Calculated properties

- SrCu3Ga (I4mm): r2SCAN meta-GGA volume 18.1 Å^3/atom
- trigonal CuAlSe2 (copper aluminum diselenide) (P3m1): r2SCAN meta-GGA (remark: without LO-TO splitting) ω_max(Γ) 429 cm^-1
- tetragonal RbTl2NbSe4 (I-42m): DFT (PBEsol) softest optical mode frequency at q = 0 (negative if unstable) 23.84 cm^-1, average electronic part of the relative permittivity 7.051, n∞ (orientational average) 2.655
- CsCl-type cesium iodide, P = 1 GPa: vdW-DF calculated Eg 4.15 eV [lab value: CsI (Pm-3m) at ambient pressure: band gap 6.4 eV (host lattice of activated phosphor)]
- tetragonal MgZnTe2 (P-4m2): DD-r²SCANH calculated direct band gap 2.847 eV
- tetragonal InAl2P2Bi (I-4m2): r2SCAN meta-GGA volume 25.6 Å^3/atom
- fcc silver: DFT (PBEsol) total EPC strength λ 0.123, electron MFP at 300 K 53.10 nm [lab value: electron–phonon coupling constant 0.1 (point-contact (transport-like) lambda, free-electron model, point-contact spectroscopy)]
- orthorhombic Sn4SSe2Te (Cmmm): PET-OMat-S (machine-learned potential) compression modulus 45 GPa